First-principles data

We ran r2SCAN on the point defect Va_Ge⁰ in LaRu2Ge2 (I4/mmm) (Ge-rich) and found that its formation energy is 4.2 eV.
We ran r2SCAN on the point defect Va_Sb⁰ in Ni2ZrSb (P63/mmc) (Sb-rich) (remark: ends as Ni on Sb's site, 4.1 Å from a vacancy of Ni) and found that its formation energy is 2.2 eV.
When the point defect Va_Sc⁰ in Sc4Pt3Cu (R-3m) (site 6c at 0 0 0.13, Sc-rich) is calculated with r2SCAN (remark: ends as Cu on Sc's site beside a vacancy of Cu), the formation energy is 1.7 eV.
When the point defect Va_Nb⁰ in Nb4Fe2N (Fd-3m) (site 16c at 0 0 0, Nb-rich) is calculated with r2SCAN (remark: ends as Fe on Nb's site, 4.2 Å from a vacancy of Fe), the formation energy is 1.8 eV.
When a neutral Si vacancy in dehydroxylated pyrophyllite (Al2Si4O11) (P-1) (site 2i at 0.23 0.51 0.7, Si-rich) is calculated with r²SCAN+rVV10 (remark: ends as another defect, in which one Al atom has moved into the empty site), the formation energy is 14.4 eV.
When the point defect Va_Ga⁰ in ScGaO3 (C2/c) (Ga-rich) is calculated with r2SCAN, the formation energy is 9.1 eV.
When a neutral In vacancy in AgIn3P2Se2 (P-4m2) (site 2f at 0.5 0.5 0.26, In-rich) is calculated with r²SCAN+rVV10 (remark: ends as Ag on In's site, 4.3 Å from a vacancy of Ag), the formation energy is 2.9 eV.
We ran r2SCAN on the point defect Va_Zr⁰ in C11b Zr2Pd (Zr-rich) (remark: ends as Pd on Zr's site, 3.7 Å from a vacancy of Pd) and found that its formation energy is 2.5 eV.
We ran r2SCAN on the point defect Va_Sb⁰ in Ti5CuSb3 (P63/mcm) (Sb-rich) (remark: ends as Cu on Sb's site beside a vacancy of Cu) and found that its formation energy is 2.5 eV.
When the point defect Va_Ga⁰ in Fe6GaSi (P4/mmm) (Ga-rich) is calculated with r2SCAN (remark: ends as Fe on Ga's site, 4.5 Å from a vacancy of Fe), the formation energy is 1.3 eV.
When the point defect Va_Pt⁰ in NiPtSi2 (P21/m) (Pt-rich) is calculated with r2SCAN (remark: ends as Ni on Pt's site, 4.3 Å from a vacancy of Ni), the formation energy is 2.2 eV.
We ran r2SCAN on the point defect Va_Cr⁰ in spinel manganese thiochromite (Cr-rich) (remark: ends as Mn on Cr's site beside a vacancy of Mn) and found that its formation energy is 3.8 eV.